Crystal	Symmetry	System	Functional	Remark	Work function minus that of the bare surface [eV]
Ir	Fm-3m	adsorbed atomic H on the (111) surface, unreconstructed, with the B step (close-packed, with a triangular microfacet), on the vicinal (332) surface with terraces 12.5 Å wide, one H per 8.1 Å of step, with H in the terrace's middle, bonded to 1 Ir of the terrace	DFT (PBEsol)	converged only to about 0.04 eV	-0.02
W (tungsten)	Im$\bar{3}$m	manganese as a solute on the (110) face, substitutional Mn on a step-edge W site of unreconstructed vicinal (5 4 $\bar{1}$), 11.6 Å wide terraces, one Mn every 8.2 Å along the [1$\bar{1}$1] step direction	DFT (PBEsol)	converged only to about 0.04 eV	-0.03